Calculated properties

Crystal	Symmetry	Functional	Result
Li4BaS3	I-42m	r2SCANh	theoretical Eg 3.14 eV
HfSe2S	P21/m	r2SCAN+rVV10	average volume per atom 22.6 Å³ per atom
MgVWB6	R3m	PBE	net spin moment 0.00 μ_B/atom
SrP2N4	Ama2	r2SCAN	average volume per atom 12.2 Å³ per atom
Cs2BaGe4	I-42m	r2SCAN	density 4.11 g/cm^3; energy relative to competing phases 239 meV/atom; E_coh 2.92 eV per atom
Y2GeI2	R-3m	r2SCAN+rVV10	E_form -1.45 eV per atom
NaCaAs	F-43m	HSE06	theoretical Eg 2.28 eV
RbTaReO6	Imma	r2SCAN+rVV10	theoretical Eg 0.00 eV